CrIr (#51)
functional: DFT (PBE)
theoretical density: 15.50 g cm⁻³
formation energy ΔE_cp relative to the most competing phases: -81 meV/atom
cohesive energy: 5.96 eV per atom
N(E_F): 0.88 per eV per atom